trigonal Hf₄TeSe₆S (space group P3m1, #156) was studied in LDA (remark: doubtful: it includes the strain energy of another functional's geometry), where its formation energy referenced to the P-3m1 phases of Hf₂Se₃S and Hf₂TeSe₃ equals -0.171 meV atom⁻¹.